Relaxed structures from a DFT study of the ligand transfer O* + CH3COCl → O-CO(CH3)* + Cl*, which hands Cl to a top Mg atom (originally bonded to 5 O) on bare MgO(100)

They can include metastable forms and reference structures, such as a clean host or a free molecule. Learned potentials proposed many of the starting structures, and made any amorphous part.

A slab (C2ClH3Mg48O49), relaxed in r2SCAN+rVV10 with the first 32 atoms held:
103
Lattice="11.8655 0 0 0 11.8655 0 0 0 22.5" pbc="T T F"
O 1.464 1.476 6
O 4.431 1.476 6
O 7.397 1.476 6
O 10.364 1.476 6
Mg 2.948 2.96 6.04
Mg 5.915 2.96 6.04
Mg 8.881 2.96 6.04
Mg 11.847 2.96 6.04
O 1.464 4.442 6
O 4.431 4.442 6
O 7.397 4.442 6
O 10.364 4.442 6
Mg 2.948 5.926 6.04
Mg 5.915 5.926 6.04
Mg 8.881 5.926 6.04
Mg 11.847 5.926 6.04
O 1.464 7.408 6
O 4.431 7.408 6
O 7.397 7.408 6
O 10.364 7.408 6
Mg 2.948 8.892 6.04
Mg 5.915 8.892 6.04
Mg 8.881 8.892 6.04
Mg 11.847 8.892 6.04
O 1.464 10.375 6
O 4.431 10.375 6
O 7.397 10.375 6
O 10.364 10.375 6
Mg 2.948 11.859 6.04
Mg 5.915 11.859 6.04
Mg 8.881 11.859 6.04
Mg 11.847 11.859 6.04
Mg 1.465 1.475 8.118
Mg 4.431 1.475 8.118
Mg 7.398 1.475 8.118
Mg 10.364 1.475 8.119
O 2.947 2.959 8.121
O 5.914 2.959 8.12
O 8.881 2.959 8.121
O 11.847 2.959 8.121
Mg 1.465 4.443 8.119
Mg 4.431 4.444 8.118
Mg 7.398 4.443 8.118
Mg 10.364 4.443 8.119
O 2.946 5.923 8.118
O 5.915 5.922 8.117
O 8.882 5.924 8.119
O 11.847 5.925 8.121
Mg 1.467 7.41 8.121
Mg 4.435 7.414 8.127
Mg 7.392 7.414 8.126
Mg 10.363 7.409 8.119
O 2.945 8.892 8.123
O 5.915 8.892 8.13
O 8.883 8.892 8.12
O 11.846 8.892 8.12
Mg 1.467 10.374 8.12
Mg 4.435 10.37 8.127
Mg 7.392 10.37 8.126
Mg 10.363 10.375 8.119
O 2.946 11.861 8.118
O 5.915 11.862 8.118
O 8.882 11.86 8.119
O 11.847 11.859 8.121
O 1.465 1.477 10.244
O 4.431 1.479 10.244
O 7.397 1.478 10.243
O 10.364 1.476 10.244
Mg 2.949 2.959 10.197
Mg 5.915 2.959 10.196
Mg 8.88 2.959 10.197
Mg 11.847 2.959 10.198
O 1.465 4.442 10.244
O 4.431 4.44 10.244
O 7.397 4.44 10.243
O 10.364 4.442 10.244
Mg 2.949 5.927 10.194
Mg 5.915 5.927 10.189
Mg 8.879 5.927 10.196
Mg 11.847 5.927 10.198
O 1.46 7.407 10.245
O 4.426 7.393 10.229
O 7.405 7.4 10.238
O 10.365 7.409 10.244
Mg 2.952 8.892 10.214
Mg 8.877 8.892 10.197
Mg 11.847 8.892 10.195
O 1.461 10.376 10.244
O 4.426 10.391 10.23
O 7.405 10.384 10.238
O 10.365 10.375 10.244
Mg 2.949 11.857 10.194
Mg 5.915 11.857 10.19
Mg 8.879 11.857 10.196
Mg 11.847 11.857 10.197
Mg 5.913 8.892 10.277
O 5.811 8.891 12.526
Cl 3.256 8.862 13.094
C 5.023 8.878 13.415
C 5.323 8.869 14.872
H 6.4 8.895 15.018
H 4.893 7.974 15.323
H 4.847 9.729 15.345

A slab (C2ClH3Mg48O49), relaxed in r2SCAN+rVV10 with the first 32 atoms held:
103
Lattice="11.8655 0 0 0 11.8655 0 0 0 22.5" pbc="T T F"
O 1.464 1.476 6
O 4.431 1.476 6
O 7.397 1.476 6
O 10.364 1.476 6
Mg 2.948 2.96 6.04
Mg 5.915 2.96 6.04
Mg 8.881 2.96 6.04
Mg 11.847 2.96 6.04
O 1.464 4.442 6
O 4.431 4.442 6
O 7.397 4.442 6
O 10.364 4.442 6
Mg 2.948 5.926 6.04
Mg 5.915 5.926 6.04
Mg 8.881 5.926 6.04
Mg 11.847 5.926 6.04
O 1.464 7.408 6
O 4.431 7.408 6
O 7.397 7.408 6
O 10.364 7.408 6
Mg 2.948 8.892 6.04
Mg 5.915 8.892 6.04
Mg 8.881 8.892 6.04
Mg 11.847 8.892 6.04
O 1.464 10.375 6
O 4.431 10.375 6
O 7.397 10.375 6
O 10.364 10.375 6
Mg 2.948 11.859 6.04
Mg 5.915 11.859 6.04
Mg 8.881 11.859 6.04
Mg 11.847 11.859 6.04
Mg 1.462 1.476 8.118
Mg 4.429 1.478 8.117
Mg 7.407 1.474 8.126
Mg 10.36 1.475 8.128
O 2.95 2.958 8.121
O 5.913 2.958 8.12
O 8.878 2.96 8.126
O 11.85 2.961 8.118
Mg 1.463 4.443 8.12
Mg 4.43 4.444 8.119
Mg 7.4 4.442 8.119
Mg 10.363 4.441 8.123
O 2.948 5.926 8.121
O 5.913 5.926 8.119
O 8.881 5.926 8.118
O 11.847 5.926 8.12
Mg 1.463 7.408 8.119
Mg 4.431 7.409 8.119
Mg 7.398 7.409 8.118
Mg 10.363 7.41 8.12
O 2.948 8.893 8.121
O 5.913 8.892 8.119
O 8.88 8.89 8.119
O 11.849 8.89 8.118
Mg 1.462 10.375 8.12
Mg 4.429 10.373 8.116
Mg 7.403 10.376 8.123
Mg 10.363 10.378 8.124
O 2.951 11.859 8.122
O 5.912 11.86 8.118
O 8.878 11.857 8.13
O 11.85 11.857 8.118
O 1.469 1.476 10.242
O 10.372 1.482 10.223
Mg 2.944 2.96 10.199
Mg 5.917 2.97 10.186
Mg 8.886 2.964 10.224
Mg 11.845 2.957 10.201
O 1.465 4.442 10.242
O 4.43 4.443 10.242
O 7.394 4.447 10.232
O 10.366 4.448 10.24
Mg 2.946 5.927 10.2
Mg 5.915 5.927 10.198
Mg 8.881 5.926 10.198
Mg 11.845 5.925 10.2
O 1.465 7.409 10.241
O 4.431 7.41 10.241
O 7.398 7.409 10.241
O 10.363 7.408 10.24
Mg 2.946 8.892 10.199
Mg 5.916 8.891 10.194
Mg 8.883 8.89 10.201
Mg 11.846 8.892 10.198
O 1.468 10.375 10.242
O 4.431 10.377 10.246
O 7.387 10.37 10.239
O 10.373 10.366 10.228
Mg 2.944 11.858 10.199
Mg 5.91 11.852 10.171
Mg 11.845 11.859 10.202
O 4.434 1.477 10.256
O 7.382 1.475 10.258
Mg 8.901 11.844 10.256
O 8.799 0.173 12.61
H 5.858 1.345 12.795
C 7.949 0.938 12.932
H 6.31 11.478 12.979
Cl 8.375 2.682 13.202
C 6.534 0.638 13.275
H 6.413 0.744 14.356

A slab (C2ClH3Mg48O49), relaxed in r2SCAN+rVV10 with the first 32 atoms held:
103
Lattice="11.8655 0 0 0 11.8655 0 0 0 22.5" pbc="T T F"
O 1.464 1.476 6
O 4.431 1.476 6
O 7.397 1.476 6
O 10.364 1.476 6
Mg 2.948 2.96 6.04
Mg 5.915 2.96 6.04
Mg 8.881 2.96 6.04
Mg 11.847 2.96 6.04
O 1.464 4.442 6
O 4.431 4.442 6
O 7.397 4.442 6
O 10.364 4.442 6
Mg 2.948 5.926 6.04
Mg 5.915 5.926 6.04
Mg 8.881 5.926 6.04
Mg 11.847 5.926 6.04
O 1.464 7.408 6
O 4.431 7.408 6
O 7.397 7.408 6
O 10.364 7.408 6
Mg 2.948 8.892 6.04
Mg 5.915 8.892 6.04
Mg 8.881 8.892 6.04
Mg 11.847 8.892 6.04
O 1.464 10.375 6
O 4.431 10.375 6
O 7.397 10.375 6
O 10.364 10.375 6
Mg 2.948 11.859 6.04
Mg 5.915 11.859 6.04
Mg 8.881 11.859 6.04
Mg 11.847 11.859 6.04
Mg 1.467 1.475 8.117
Mg 4.433 1.475 8.118
Mg 7.397 1.476 8.119
Mg 10.361 1.474 8.115
O 2.946 2.958 8.12
O 5.915 2.958 8.119
O 8.881 2.958 8.119
O 11.848 2.956 8.117
Mg 4.431 4.445 8.119
Mg 7.397 4.444 8.118
Mg 10.365 4.45 8.123
Mg 1.462 4.451 8.126
O 2.948 5.922 8.125
O 5.915 5.926 8.119
O 8.879 5.925 8.12
O 11.846 5.923 8.13
Mg 1.463 7.405 8.127
Mg 4.429 7.408 8.121
Mg 7.398 7.409 8.12
Mg 10.367 7.407 8.124
O 2.95 8.894 8.118
O 5.915 8.893 8.12
O 8.879 8.894 8.119
O 11.847 8.895 8.119
Mg 1.465 10.372 8.12
Mg 4.431 10.373 8.12
Mg 7.397 10.374 8.12
Mg 10.364 10.373 8.12
O 2.947 11.86 8.122
O 5.914 11.858 8.121
O 8.881 11.859 8.121
O 11.848 11.861 8.122
O 4.432 1.476 10.242
O 7.398 1.476 10.242
O 10.365 1.476 10.246
Mg 2.959 2.961 10.189
Mg 5.916 2.961 10.199
Mg 8.877 2.96 10.192
Mg 11.839 2.954 10.168
O 4.436 4.44 10.233
O 7.397 4.442 10.241
O 10.359 4.432 10.242
Mg 2.953 5.931 10.22
Mg 5.915 5.926 10.198
Mg 8.881 5.928 10.201
O 1.472 7.416 10.223
O 4.436 7.41 10.24
O 7.396 7.408 10.24
O 10.355 7.417 10.23
Mg 2.947 8.889 10.2
Mg 5.914 8.89 10.2
Mg 8.881 8.891 10.199
Mg 11.848 8.89 10.202
O 1.465 10.379 10.242
O 4.431 10.376 10.242
O 7.397 10.376 10.242
O 10.364 10.378 10.242
Mg 2.95 11.855 10.2
Mg 5.915 11.857 10.2
Mg 8.88 11.856 10.199
Mg 11.846 11.853 10.198
O 1.465 1.479 10.257
O 1.463 4.427 10.255
Mg 11.835 5.947 10.264
O 0.192 5.852 12.595
H 1.141 2.825 12.71
H 11.304 3.404 12.839
C 0.881 4.936 12.911
C 0.465 3.537 13.185
Cl 2.635 5.221 13.262
H 0.512 3.369 14.264

A slab (C2ClH3Mg48O49), relaxed in r2SCAN+rVV10 with the first 32 atoms held:
103
Lattice="11.8655 0 0 0 11.8655 0 0 0 22.5" pbc="T T F"
O 1.464 1.476 6
O 4.431 1.476 6
O 7.397 1.476 6
O 10.364 1.476 6
Mg 2.948 2.96 6.04
Mg 5.915 2.96 6.04
Mg 8.881 2.96 6.04
Mg 11.847 2.96 6.04
O 1.464 4.442 6
O 4.431 4.442 6
O 7.397 4.442 6
O 10.364 4.442 6
Mg 2.948 5.926 6.04
Mg 5.915 5.926 6.04
Mg 8.881 5.926 6.04
Mg 11.847 5.926 6.04
O 1.464 7.408 6
O 4.431 7.408 6
O 7.397 7.408 6
O 10.364 7.408 6
Mg 2.948 8.892 6.04
Mg 5.915 8.892 6.04
Mg 8.881 8.892 6.04
Mg 11.847 8.892 6.04
O 1.464 10.375 6
O 4.431 10.375 6
O 7.397 10.375 6
O 10.364 10.375 6
Mg 2.948 11.859 6.04
Mg 5.915 11.859 6.04
Mg 8.881 11.859 6.04
Mg 11.847 11.859 6.04
Mg 7.404 4.444 8.006
O 5.915 0 8.107
Mg 4.433 1.444 8.13
Mg 1.472 1.467 8.12
Mg 7.38 1.452 8.145
Mg 10.379 1.453 8.108
O 2.949 2.968 8.115
O 8.863 2.99 8.14
O 11.843 2.959 8.117
Mg 1.465 4.44 8.113
Mg 4.427 4.433 8.134
Mg 10.364 4.448 8.137
O 2.954 5.925 8.12
O 11.841 5.925 8.122
Mg 1.463 7.417 8.119
Mg 4.413 7.435 8.11
Mg 7.403 7.415 8.144
Mg 10.368 7.418 8.126
O 2.941 8.89 8.111
O 5.912 8.878 8.118
O 8.884 8.88 8.12
O 11.847 8.891 8.115
Mg 1.47 10.377 8.117
Mg 4.445 10.396 8.14
Mg 7.378 10.393 8.134
Mg 10.362 10.375 8.122
O 2.939 11.856 8.112
O 8.889 11.863 8.117
O 11.85 11.855 8.112
O 5.944 2.999 8.16
O 5.937 5.896 8.153
O 8.854 5.899 8.176
O 10.398 1.449 10.226
O 1.46 1.476 10.23
O 4.381 1.481 10.186
O 7.442 1.535 10.196
Mg 5.825 2.829 10.244
Mg 8.993 2.842 10.178
Mg 0.006 2.947 10.198
Mg 2.932 2.945 10.2
O 1.463 4.443 10.233
O 10.343 4.421 10.229
Mg 0.002 5.929 10.202
Mg 2.923 5.933 10.201
Mg 5.802 6.034 10.188
O 1.463 7.407 10.233
O 4.4 7.427 10.23
O 7.375 7.375 10.235
O 10.396 7.437 10.238
Mg 2.942 8.909 10.205
Mg 5.908 8.933 10.216
Mg 8.878 8.921 10.206
Mg 11.855 8.905 10.205
O 1.46 10.375 10.232
O 4.413 10.358 10.214
O 7.413 10.354 10.206
O 10.367 10.376 10.231
Mg 8.862 11.836 10.225
Mg 11.857 11.847 10.202
Mg 2.959 11.852 10.222
O 4.451 4.456 10.257
Mg 8.993 6.04 10.347
Mg 5.908 11.835 10.505
O 7.295 4.365 10.742
C 7.568 4.613 12.035
O 8.433 5.437 12.312
Cl 5.995 0.293 12.864
H 6.871 2.766 12.891
H 5.711 4.079 12.901
C 6.774 3.854 13.039
H 7.075 4.117 14.048

A slab (C2ClH3Mg48O49), relaxed in r2SCAN+rVV10 with the first 32 atoms held:
103
Lattice="11.8655 0 0 0 11.8655 0 0 0 22.5" pbc="T T F"
O 1.464 1.476 6
O 4.431 1.476 6
O 7.397 1.476 6
O 10.364 1.476 6
Mg 2.948 2.96 6.04
Mg 5.915 2.96 6.04
Mg 8.881 2.96 6.04
Mg 11.847 2.96 6.04
O 1.464 4.442 6
O 4.431 4.442 6
O 7.397 4.442 6
O 10.364 4.442 6
Mg 2.948 5.926 6.04
Mg 5.915 5.926 6.04
Mg 8.881 5.926 6.04
Mg 11.847 5.926 6.04
O 1.464 7.408 6
O 4.431 7.408 6
O 7.397 7.408 6
O 10.364 7.408 6
Mg 2.948 8.892 6.04
Mg 5.915 8.892 6.04
Mg 8.881 8.892 6.04
Mg 11.847 8.892 6.04
O 1.464 10.375 6
O 4.431 10.375 6
O 7.397 10.375 6
O 10.364 10.375 6
Mg 2.948 11.859 6.04
Mg 5.915 11.859 6.04
Mg 8.881 11.859 6.04
Mg 11.847 11.859 6.04
Mg 7.405 4.444 8.005
O 5.915 0.001 8.107
Mg 4.433 1.443 8.13
Mg 1.472 1.467 8.12
Mg 7.38 1.451 8.146
Mg 10.379 1.453 8.108
O 2.95 2.968 8.115
O 8.863 2.99 8.14
O 11.843 2.959 8.116
Mg 1.465 4.439 8.113
Mg 4.426 4.433 8.134
Mg 10.364 4.448 8.137
O 2.954 5.925 8.12
O 11.841 5.925 8.122
Mg 1.463 7.418 8.119
Mg 4.413 7.436 8.11
Mg 7.403 7.416 8.144
Mg 10.368 7.418 8.126
O 2.94 8.89 8.111
O 5.912 8.877 8.118
O 8.884 8.88 8.12
O 11.847 8.891 8.115
Mg 1.47 10.377 8.117
Mg 4.444 10.396 8.139
Mg 7.378 10.393 8.134
Mg 10.362 10.375 8.122
O 2.939 11.856 8.112
O 8.888 11.864 8.118
O 11.85 11.855 8.111
O 5.945 2.999 8.16
O 5.937 5.896 8.153
O 8.854 5.899 8.176
O 10.398 1.449 10.226
O 1.459 1.476 10.23
O 4.381 1.482 10.185
O 7.441 1.535 10.2
Mg 5.824 2.829 10.243
Mg 8.995 2.842 10.176
Mg 0.006 2.947 10.199
Mg 2.932 2.945 10.201
O 1.463 4.443 10.233
O 10.343 4.421 10.228
Mg 0.002 5.929 10.202
Mg 2.923 5.932 10.201
Mg 5.802 6.034 10.187
O 1.463 7.406 10.233
O 4.4 7.427 10.23
O 7.376 7.376 10.235
O 10.396 7.438 10.239
Mg 2.942 8.91 10.204
Mg 5.907 8.934 10.217
Mg 8.879 8.921 10.207
Mg 11.855 8.905 10.205
O 1.46 10.375 10.232
O 4.412 10.357 10.21
O 7.413 10.355 10.206
O 10.366 10.376 10.232
Mg 8.862 11.836 10.225
Mg 11.856 11.847 10.202
Mg 2.96 11.852 10.223
O 4.451 4.456 10.256
Mg 8.994 6.04 10.346
Mg 5.906 11.834 10.507
O 7.295 4.366 10.74
C 7.57 4.609 12.033
O 8.437 5.43 12.311
Cl 5.961 0.263 12.867
H 6.873 2.762 12.888
H 5.711 4.074 12.894
C 6.773 3.849 13.035
H 7.072 4.113 14.045

A slab (C2ClH3Mg48O49), relaxed in r2SCAN+rVV10 with the first 32 atoms held:
103
Lattice="11.8655 0 0 0 11.8655 0 0 0 22.5" pbc="T T F"
O 1.464 1.476 6
O 4.431 1.476 6
O 7.397 1.476 6
O 10.364 1.476 6
Mg 2.948 2.96 6.04
Mg 5.915 2.96 6.04
Mg 8.881 2.96 6.04
Mg 11.847 2.96 6.04
O 1.464 4.442 6
O 4.431 4.442 6
O 7.397 4.442 6
O 10.364 4.442 6
Mg 2.948 5.926 6.04
Mg 5.915 5.926 6.04
Mg 8.881 5.926 6.04
Mg 11.847 5.926 6.04
O 1.464 7.408 6
O 4.431 7.408 6
O 7.397 7.408 6
O 10.364 7.408 6
Mg 2.948 8.892 6.04
Mg 5.915 8.892 6.04
Mg 8.881 8.892 6.04
Mg 11.847 8.892 6.04
O 1.464 10.375 6
O 4.431 10.375 6
O 7.397 10.375 6
O 10.364 10.375 6
Mg 2.948 11.859 6.04
Mg 5.915 11.859 6.04
Mg 8.881 11.859 6.04
Mg 11.847 11.859 6.04
Mg 1.491 4.433 8.018
Mg 4.429 1.477 8.121
Mg 7.39 1.472 8.119
Mg 10.357 1.465 8.118
O 2.92 2.984 8.149
O 5.92 2.962 8.113
O 8.891 2.96 8.119
Mg 7.387 4.439 8.115
Mg 10.357 4.439 8.13
O 5.911 5.927 8.12
O 8.887 5.927 8.118
Mg 1.475 7.409 8.139
Mg 4.436 7.411 8.126
Mg 7.389 7.412 8.119
Mg 10.346 7.428 8.107
O 2.947 8.886 8.118
O 5.917 8.891 8.113
O 8.879 8.894 8.114
O 11.841 8.887 8.115
Mg 1.47 10.383 8.116
Mg 4.433 10.381 8.121
Mg 7.395 10.377 8.112
Mg 10.362 10.38 8.118
O 5.927 11.847 8.102
O 2.945 11.854 8.115
O 8.884 11.858 8.115
O 11.841 11.863 8.116
Mg 1.487 1.484 8.151
O 0.003 2.996 8.163
Mg 4.413 4.426 8.166
O 0.003 5.896 8.151
O 2.919 5.904 8.174
O 4.49 1.421 10.146
O 1.439 1.477 10.205
O 7.409 1.474 10.229
O 10.343 1.464 10.241
Mg 5.919 2.944 10.218
Mg 11.773 2.865 10.236
Mg 8.856 2.955 10.2
O 4.428 4.442 10.227
O 7.402 4.442 10.231
O 10.371 4.454 10.245
Mg 5.927 5.918 10.208
Mg 8.85 5.929 10.197
Mg 11.74 6.029 10.182
O 1.435 7.399 10.214
O 4.461 7.444 10.231
O 7.398 7.408 10.233
O 10.334 7.432 10.232
Mg 2.95 8.916 10.202
Mg 5.917 8.901 10.203
Mg 8.869 8.903 10.2
Mg 11.847 8.917 10.196
O 1.465 10.371 10.23
O 4.433 10.368 10.229
O 7.402 10.373 10.231
O 10.365 10.377 10.233
Mg 11.856 11.845 10.202
Mg 2.962 11.855 10.237
Mg 5.92 11.852 10.196
Mg 8.874 11.854 10.203
Mg 3.07 6.029 10.349
Mg 3.09 2.802 10.51
O 1.323 4.404 10.791
C 1.545 4.787 12.067
O 2.417 5.613 12.294
Cl 3.178 2.409 12.858
H 11.473 4.761 12.923
H 0.468 3.208 13.012
C 0.583 4.289 13.095
H 0.947 4.533 14.088

A slab (C2ClH3Mg48O49), relaxed in r2SCAN+rVV10 with the first 32 atoms held:
103
Lattice="11.8655 0 0 0 11.8655 0 0 0 22.5" pbc="T T F"
O 1.464 1.476 6
O 4.431 1.476 6
O 7.397 1.476 6
O 10.364 1.476 6
Mg 2.948 2.96 6.04
Mg 5.915 2.96 6.04
Mg 8.881 2.96 6.04
Mg 11.847 2.96 6.04
O 1.464 4.442 6
O 4.431 4.442 6
O 7.397 4.442 6
O 10.364 4.442 6
Mg 2.948 5.926 6.04
Mg 5.915 5.926 6.04
Mg 8.881 5.926 6.04
Mg 11.847 5.926 6.04
O 1.464 7.408 6
O 4.431 7.408 6
O 7.397 7.408 6
O 10.364 7.408 6
Mg 2.948 8.892 6.04
Mg 5.915 8.892 6.04
Mg 8.881 8.892 6.04
Mg 11.847 8.892 6.04
O 1.464 10.375 6
O 4.431 10.375 6
O 7.397 10.375 6
O 10.364 10.375 6
Mg 2.948 11.859 6.04
Mg 5.915 11.859 6.04
Mg 8.881 11.859 6.04
Mg 11.847 11.859 6.04
Mg 4.457 1.485 8.018
Mg 1.459 1.48 8.13
Mg 10.353 1.48 8.115
O 5.886 2.934 8.149
O 8.887 2.956 8.113
O 11.857 2.958 8.119
Mg 7.396 4.442 8.121
Mg 10.357 4.447 8.119
Mg 1.458 4.453 8.117
O 2.942 5.921 8.116
O 5.911 5.93 8.115
O 8.894 5.938 8.101
O 11.85 5.926 8.115
Mg 1.462 7.404 8.118
Mg 4.437 7.401 8.117
Mg 7.4 7.402 8.122
Mg 10.361 7.407 8.113
O 2.942 8.897 8.115
O 5.914 8.898 8.119
O 8.883 8.893 8.114
O 11.845 8.89 8.114
Mg 1.447 10.356 8.107
Mg 4.441 10.375 8.139
Mg 7.402 10.373 8.126
Mg 10.356 10.372 8.119
O 8.877 11.856 8.121
O 11.854 11.857 8.118
O 2.969 0.023 8.151
O 5.886 0.014 8.174
Mg 7.38 1.492 8.166
O 2.969 2.922 8.163
Mg 4.453 4.434 8.151
O 7.457 4.497 10.144
Mg 8.894 0 10.208
O 1.473 1.465 10.245
O 7.395 1.477 10.227
O 10.369 1.477 10.231
Mg 8.885 2.974 10.218
Mg 11.823 2.963 10.2
Mg 2.874 3.054 10.235
O 4.405 4.441 10.205
O 10.376 4.444 10.229
O 1.444 4.455 10.241
Mg 2.956 5.94 10.202
Mg 5.928 5.929 10.239
Mg 8.886 5.933 10.197
Mg 11.84 5.929 10.202
O 1.465 7.407 10.232
O 4.431 7.412 10.231
O 7.398 7.415 10.23
O 10.367 7.41 10.231
Mg 2.948 8.867 10.197
Mg 5.917 8.868 10.203
Mg 8.884 8.882 10.203
Mg 11.835 8.881 10.2
O 7.427 10.34 10.232
O 1.435 10.352 10.232
O 4.401 10.385 10.215
O 10.365 10.376 10.233
Mg 2.841 11.754 10.183
Mg 11.816 11.855 10.197
Mg 6.037 11.755 10.35
Mg 6.057 3.117 10.507
O 4.291 1.515 10.788
C 4.513 1.137 12.066
O 5.383 0.309 12.296
H 2.577 1.179 12.925
Cl 6.155 3.521 12.854
H 3.45 2.727 13.004
C 3.555 1.645 13.092
H 3.919 1.405 14.086
